Computed values

According to r2SCAN+U, ZnNi3B4O10 (space group P1) has an elastic constant C45 of -11.9 GPa, an elastic constant C46 of 11.9 GPa and an elastic constant C56 of -9.1 GPa.

At the DFT (r2SCAN) level, Al₃Ga₈Sr₃ (space group Immm) shows an elastic constant C11 of 95.5 GPa, an elastic constant C12 of 39.9 GPa, an elastic constant C13 of 41.4 GPa, an elastic constant C22 of 90.8 GPa, an elastic constant C23 of 33.6 GPa and an elastic constant C33 of 84.6 GPa.

At the DFT (r2SCAN) level, CuMoO4 (space group P-1) shows an elastic constant C24 of 15.0 GPa, an elastic constant C25 of 1.7 GPa, an elastic constant C26 of 56.1 GPa, an elastic constant C34 of 20.7 GPa, an elastic constant C35 of 10.9 GPa and an elastic constant C36 of 12.3 GPa.

At the DFT (r2SCAN) level, ScHf2NiCu2Al3 (space group Amm2) shows an elastic constant C11 of 182 GPa, an elastic constant C12 of 108 GPa, an elastic constant C13 of 110 GPa, an elastic constant C22 of 208 GPa, an elastic constant C23 of 80.3 GPa and an elastic constant C33 of 214 GPa.